First-principles data

NaCl-type GdTe, (100) facet, GdTe-terminated, with GdTe beneath
functional: r²SCAN+rVV10
average surface stress (fxx + fyy)/2 (positive in tension): 1.2 N/m

monoclinic Sr₂(CN₂)Cl₂ (space group C2/m), chlorine interstitial
functional: r²SCAN with HSE06 band edges
remark: further charges may be stable
number of unpaired electrons in the 0 charge state: 1
number of unpaired electrons in the -1 charge state: 0.00